Calculated properties

* monoclinic Ga$_2$O$_3$, N$_{\mathrm{O}}$–Li$_{\mathrm{i}}$ center, charge 0, on the O site with 4 Ga at 1.87 to 2.07 Å: r2SCAN Bader charge on a single O atom at 2.8 Å from the defect centre -1.31 e, Bader charge on a single Ga atom at 3.0 Å from the defect centre 1.87 e, Bader charge on a single Ga atom at 3.2 Å from the defect centre 1.89 e, Bader charge on a single O atom at 3.3 Å from the defect centre -1.35 e, Bader charge on a single O atom at 3.5 Å from the defect centre -1.30 e, Bader charge on a single Ga atom at 3.5 Å from the defect centre 1.83 e
* monoclinic ZrO2 (P21/c), Al on Zr's site next to Ga on Zr's site, charge -2, atom: O with 1 Al at 1.92 Å and 2 Zr at 2.13 to 2.17 Å, 1.9 Å from the defect: r2SCAN net Bader charge on O in the ground state -1.42 e, change in O Bader charge relative to the perfect crystal -0.06 e
* rhombohedral perovskite LaAlO$_3$, Mg$_{\mathrm{Al}}$–N$_{\mathrm{O}}$ center, charge +2: r2SCAN Bader charge on a single O atom at 2.3 Å from the defect centre -1.52 e, Bader charge on a single O atom at 2.4 Å from the defect centre, the lower of 2 distinct values there -1.52 e, Bader charge of one O atom 2.4 Å from the defect center (higher value of the 2 types at that distance) -0.99 e, Bader charge on a single O atom at 2.5 Å from the defect centre -1.52 e, Bader charge on a single Al atom at 2.6 Å from the defect centre 2.47 e, Bader charge on a single O atom at 2.6 Å from the defect centre -1.52 e
* hydroxylated α-Al$_2$O$_3$(0001) surface with 15.3 bridging OH groups per nm², surface O atom (bonded to H and 2 Al, and to In of the adsorbate; donating an H bond to O; level with the adsorbate-free surface's top heavy atom) beside intact adsorbed In(NMe2)3, coverage 0.73 per nm²: r2SCAN on r2SCAN+rVV10 geometries net Bader charge of the oxygen atom in the ground state -1.46 e, O Bader charge (core-hole state, incl. hole charge) -1.12 e
* pristine copper (100) substrate, O atom (bonded to 2 O) of intact adsorbed O3, coverage 0.99 per nm²: r2SCAN on r2SCAN+rVV10 geometries (remark: at best metastable, as a reacted form is lower) net Bader charge of the oxygen atom in the ground state -0.04 e, O Bader charge (core-hole state, incl. hole charge) -0.05 e, number of electrons gained by the adsorbate on core-hole formation from Bader analysis, which overestimates the charge transfer 0.82
* bare TiN(100) surface, O atom (bonded to S, and to Ti of the surface; one of 2 alike) of intact adsorbed SO2, coverage 0.86 per nm²: r2SCAN on r2SCAN+rVV10 geometries net Bader charge of the oxygen atom in the ground state -1.22 e, O Bader charge (core-hole state, incl. hole charge) -0.77 e, number of electrons gained by the adsorbate on core-hole formation from Bader analysis, which overestimates the charge transfer 0.58
* bare Pd(111), O atom (bonded to Ru, and to Pd of the surface; one of 3 alike) of intact adsorbed RuO4, coverage 0.95 per nm²: r2SCAN on r2SCAN+rVV10 geometries net Bader charge of the oxygen atom in the ground state -0.72 e, O Bader charge (core-hole state, incl. hole charge) -0.56 e, number of electrons gained by the adsorbate on core-hole formation from Bader analysis, which overestimates the charge transfer 0.87
* m-HfO$_2$, Lu$_{\mathrm{Hf}}$–Ta$_{\mathrm{Hf}}$ center, charge 0: r2SCAN Bader charge on a single O atom at 0.6 Å from the defect centre -1.24 e, mean Bader charge on 2 O atoms at 2.4 Å from the defect centre -1.31 e, Bader charge on a single O atom at 2.5 Å from the defect centre -1.31 e, Bader charge on a single O atom at 2.8 Å from the defect centre -1.26 e, Bader charge on a single O atom at 2.9 Å from the defect centre, the lower of 2 distinct values there -1.35 e, Bader charge of one O atom 2.9 Å from the defect center (higher value of the 2 types at that distance) -1.27 e
* amorphous InGaZnO4 with 6.9 OH per nm², surface O atom (bonded to H and In, and to In of the adsorbate; 0.4 Å above the adsorbate-free surface's top heavy atom) beside intact adsorbed (3-dimethylaminopropyl)dimethylindium, coverage 0.86 per nm²: r2SCAN on r2SCAN+rVV10 geometries (remark: one small patch, and a learned potential made the glass; the surface is metastable, as it has a lower form; partly dissociated, with a bond stretched by over 18%; a bond of the surface opens) net Bader charge of the oxygen atom in the ground state -1.28 e, O Bader charge (core-hole state, incl. hole charge) -0.83 e
* cubic MgO (Fm-3m), Tc$_{\mathrm{Mg}}$, charge -1, atom: O with 5 Mg at 1.98 to 2.08 Å and 1 Tc at 2.25 Å, 2.2 Å from the defect: r2SCAN net Bader charge on O in the ground state -1.60 e, change in O Bader charge relative to the perfect crystal 0.07 e
* (101) surface of α-cristobalite SiO$_2$ with a single-silanol density of 4.9 nm⁻², surface O atom (bonded to Si, and to W of the adsorbate; 0.3 Å below the adsorbate-free surface's top heavy atom) beside the adsorbed product of the step O-WCl4* + AlHMe2 → O-WHCl3* + AlMe2Cl (earlier: WCl5 binds at O-H and loses Cl as HCl), coverage 0.61 per nm²: r2SCAN on r2SCAN+rVV10 geometries (remark: the product may have lower forms) net Bader charge of the oxygen atom in the ground state -1.30 e, O Bader charge (core-hole state, incl. hole charge) -0.80 e
* hydroxylated hexagonal La$_2$O$_3$(0001) surface at a coverage of 10.0 OH nm⁻², O atom (in CHO2; bonded to C, and to La of the surface; accepting an H bond from O) of the adsorbed product of the step OH* + HCOOH → O2CH* + H2O, coverage 0.83 per nm²: r2SCAN on r2SCAN+rVV10 geometries (remark: one of several forms of this termination; the surface is metastable, as it has a lower form; the product may have lower forms; a little less sure, as it converged slowly) O Bader charge (core-hole state, incl. hole charge) -0.71 e, number of electrons gained by the adsorbate on core-hole formation from Bader analysis, which overestimates the charge transfer 0.17
* (0001) surface of ruthenium with every fcc hollow occupied by one hydrogen atom, O atom (in C8H21HfO4; bonded to C and Hf; O-C 1.40 Å, O-Hf 1.91 Å) of reacted Hf(OEt)4 (turned into C8H21HfO4 (with H from the slab, on Ru)), coverage 0.63 per nm²: r2SCAN on r2SCAN+rVV10 geometries (remark: other products may be lower) net Bader charge of the oxygen atom in the ground state -1.20 e, O Bader charge (core-hole state, incl. hole charge) -0.71 e, number of electrons gained by the adsorbate on core-hole formation from Bader analysis, which overestimates the charge transfer 0.39
* (0001)-oriented wurtzite-phase ZnO, surface-hydroxylated to 5.6 bridging OH groups/nm², surface O atom (bonded to Zn, and to Hf of the adsorbate; 0.6 Å above the adsorbate-free surface's top heavy atom) beside the adsorbed product of the step O-H* + Hf(NMe2)4 → O-Hf(NMe2)3* + HNMe2, coverage 0.92 per nm²: r2SCAN on r2SCAN+rVV10 geometries (remark: the slab has an unscreened polarization field; the product may have lower forms) net Bader charge of the oxygen atom in the ground state -1.22 e, O Bader charge (core-hole state, incl. hole charge) -0.74 e
* hydroxylated anatase TiO$_2$(001) surface (4.7 terminal OH/nm²), surface O atom (bonded to H and Ti, and to Ti of the adsorbate; 0.4 Å above the adsorbate-free surface's top heavy atom) beside the adsorbed product of the step O-H* + Ti(OMe)4 → O-Ti(OMe)3* + MeOH, coverage 0.78 per nm²: r2SCAN on r2SCAN+rVV10 geometries (remark: the real surface's full reconstruction is left out; the product may have lower forms) net Bader charge of the oxygen atom in the ground state -1.27 e, O Bader charge (core-hole state, incl. hole charge) -0.79 e
* Si0.5Ge0.5(100), with OH on each dimer's Si and H on its Ge, on alternate sides of the row, surface O atom (bonded to H, Si and Ge; 1.4 Å below the adsorbate-free surface's top heavy atom) beside intact adsorbed RuO4, coverage 0.82 per nm²: r2SCAN on r2SCAN+rVV10 geometries (remark: one random arrangement of the alloy; at best metastable, as a reacted form is lower; a bond of the surface opens) net Bader charge of the oxygen atom in the ground state -1.42 e, O Bader charge (core-hole state, incl. hole charge) -0.92 e
* bare InP(110) surface, O atom (bonded to O, and to P of the surface) of intact adsorbed O2, coverage 0.68 per nm²: r2SCAN on r2SCAN+rVV10 geometries (remark: a bond of the surface opens; less sure, as electrons probably drifted into a level that the hole pulls down) O Bader charge (core-hole state, incl. hole charge) -0.56 e, number of electrons gained by the adsorbate on core-hole formation from Bader analysis, which overestimates the charge transfer 0.65
* zircon-type HfSiO$_4$, Vac$_{\mathrm{Hf}}$–Vac$_{\mathrm{O}}$ center, charge 0: r2SCAN Bader charge on a single O atom at 2.3 Å from the defect centre -1.45 e, Bader charge on a single O atom at 2.4 Å from the defect centre, the lower of 2 distinct values there -1.46 e, Bader charge of one O atom 2.4 Å from the defect center (higher value of the 2 types at that distance) -0.79 e, mean Bader charge on 2 O atoms at 2.5 Å from the defect centre -1.44 e, Bader charge on a single Si atom at 2.9 Å from the defect centre 3.20 e, Bader charge on a single Hf atom at 3.0 Å from the defect centre 2.72 e
* cubic Y$_2$O$_3$ (Ia-3), Hf$_{\mathrm{Y}}$, charge -1, on the Y site with 6 O at 2.25 to 2.33 Å, atom: O with 3 Y at 2.19 to 2.27 Å and 1 Hf at 2.76 Å, 2.8 Å from the defect: r2SCAN net Bader charge on O in the ground state -1.45 e, change in O Bader charge relative to the perfect crystal 0.02 e
* Mo(110), with half a layer of O in threefold hollows (2×1), O atom (in C3H7O; bonded to C, and to 3 Mo of the surface) of reacted Ti(OiPr)4 (split into C9H21O3Ti (on Mo and O) and C3H7O (on Mo)), coverage 0.55 per nm²: r2SCAN on r2SCAN+rVV10 geometries (remark: other products may be lower) net Bader charge of the oxygen atom in the ground state -1.15 e, O Bader charge (core-hole state, incl. hole charge) -0.75 e, number of electrons gained by the adsorbate on core-hole formation from Bader analysis, which overestimates the charge transfer 0.50
* bare In$_{0.5}$Ga$_{0.5}$As(110) surface, O atom (bonded to Ru, and to As and In of the surface) of intact adsorbed RuO4, coverage 0.69 per nm²: r2SCAN on r2SCAN+rVV10 geometries (remark: the alloy is an ordered stand-in; a bond of the surface opens; less sure, as electrons probably drifted into a level that the hole pulls down) O Bader charge (core-hole state, incl. hole charge) -0.69 e, number of electrons gained by the adsorbate on core-hole formation from Bader analysis, which overestimates the charge transfer 0.60